First-principles data

rhombohedral GaAl<sub>2</sub>InO<sub>6</sub> (space group #146), +0.75% shear deformation between [1-100] and [0001] | DFT-PBEsol | calculated electronic band gap 3.14 eV